Calculations on the (110) surface of AgInSn2 (P4/mmm) (7.0 Å film) with r²SCAN yield a density of states within about 0.2 eV of the Fermi level of 0.345 states/eV per atom.